Calculations on Nb₃N₅(001) surface in Cmcm, No. 63 (thickness t = 5.2 Å) with PW91 yield an electron affinity of 4.8 eV.
Calculations on a germanium dopant on an arsenic site (Ge_As) (site 1 of 2) in Al₅P₃As₂ in R3m, No. 160 (1/8 substitution) with GGA-PBEsol yield a lattice constant a of 3.919 Å, a lattice constant c of 48.41 Å, a mean distance from the doped site to its 4 nearest neighbours of 2.456 Å and a change in volume per atom of 0.187 %.
With GGA-PBEsol, we obtain for a (100)-cut slab of HfO₂ (thickness ≈ 7 Å) an electron affinity of 2.2 eV.
With GGA-PBE, we obtain for a neutral Ge vacancy (next to 1 Si and 3 Sn) in SnSi2Ge3 in P3m1 (24-atom cell, from the pure elements) (remark: doubtful: it includes the strain energy of another functional's geometry) a formation energy of 0.7 eV.
Calculations on GeSiO₄(110) surface in C222₁, No. 20 (thickness t = 5.0 Å) with PBE0@PBE yield an ionization energy of 10.2 eV.
With rev-vdW-DF2, we obtain for TiAsI in P3m1 a formation energy of -0.7 eV/atom.
Calculations on the (10-10) surface of TaN in P-62m (16.5 Å film) with GGA-PBEsol yield a mean distance to the nearest neighbour of 2.077 Å, a distance between the film's outermost nuclei of 14.62 Å and a shortest distance between two atoms of 2.037 Å.
With DFT-LDA, we obtain for In₃Al₂GaP₅As in P1, No. 1 (remark: doubtful: it includes the strain energy of another functional's geometry) an energy of mixing from In3Ga3P5As and In3Al3P5As in the Cm structure of 1.160 meV/atom.